* Pt6Ag5 (space group C2/m): DFT (PBEsol) mean atomic volume 16 Å³ per atom
* TaMo3Se7Te (space group No. 156), Va_Mo× defect (site 3 of 3), 36-atom cell: PBEsol+DMFT maximum dynamically screened moment of a d shell in the paramagnetic state 0.241 μ_B, highest instantaneous on-site magnetic moment of the d electrons 1.786 μ_B
* Pb4SnSe2Te3 (space group No. 8): hybrid DFT (HSE06) calculated widest gap in the density of states around EF 0.914 eV, calculated HOMO-LUMO energy gap ΔEHL 0.914 eV
* Y2FeAl2Ga4 (space group I4/mmm): DFT (PBEsol) density ρ 5.953 g cm⁻³, average nearest-neighbor distance ⟨dNN⟩ 2.525 angstrom, unit-cell edge length a 6.091 angstrom, lattice constant c 8.519 angstrom, mean Ga–neighbor distance (5 nearest neighbors) 2.642 angstrom, mean Al–neighbor distance (5 nearest neighbors) 2.630 angstrom
* CsBr2F (space group No. 123): r²SCAN+rVV10 mean atomic volume 32 Å³ per atom
* Ba6Pd2Zn (space group No. 162): DFT (PBEsol) formation energy -0.3 eV per atom
* (010) Pb2HgO2Cl2 surface (space group No. 12), 5.8 Å film: DFT (r2SCAN) calculated energy gap 2.9 eV
* LaZr2Ga2 (space group I4/mmm), (100) surface, 6.4 Å film: r²SCAN+SOC electronic density of states near the Fermi level (within about 0.2 eV) 1.136 states/eV per atom
* stannite Cu2HgSnSe4 (space group No. 121), Pb_Cu defect, 1 in 8: MACE-MPA-0 (machine-learned potential) substitution energy 0.5 eV
* NiCuZnAl (space group No. 99), Sn_Al defect, 1 in 8: MS1 electronic density of states near the Fermi level (within about 0.4 eV) 0.342 states/eV per atom
* L12 Fe3Ga: WC electronic density of states near the Fermi level (within about 0.4 eV) 0.691 states/eV per atom, spin polarisation near the Fermi level -18.38 %, maximum local spin moment 2.318 μ_B [experimental value: Fe3Ga (Fm-3m): ordered moment 1.5 μB (for Fe, 298 K, site A)]
* Y3Pd2Ga (space group No. 123), Ti_Y defect (8-fold site), 1 in 12: DFT (r2SCAN) unit-cell edge length a 3.491 angstrom, lattice constant c 10.56 angstrom, mean distance between the dopant and its 8 nearest neighbours 2.781 angstrom, relative variation of the volume per atom -2.147 %
* ZrS3 (space group No. 11), Cu_S defect (site 1 of 3), 1 in 24: MACE-MPA-0+D3(BJ) (machine-learned potential) substitution energy 1.3 eV
* CsSiTe3 (space group Cc), I substituting for Te (site 2 of 6), 1 in 24: DFT (r2SCAN) total spin magnetic moment of the cell 1 μ_B, maximum local spin moment 0.241 μ_B
* In5NAs3Sb (space group No. 160), Si_Sb defect, 1 in 4: DFT (r2SCAN) (remark: doubtful) electronic density of states near the Fermi level (within about 0.4 eV) 0.127 states/eV per atom
* monoclinic Cu2SiS3, B_Si defect, 1 in 6: PET-MAD-S 1.6 (machine-learned potential) substitution energy 0.6 eV